Calculated properties

According to r²SCAN, PtGa [P2_13, cubic] has a ħω_p of 3.32 eV, a √⟨v_F²⟩ of 5.52 ×10⁵ m/s and a ρ0λ product of 25.8 ×10⁻¹⁶ Ω m².
According to r²SCAN, RuSn [Pm-3m, cubic] has a ħω_p of 3.80 eV, a √⟨v_F²⟩ of 7.78 ×10⁵ m/s and a ρ0λ product of 31.1 ×10⁻¹⁶ Ω m².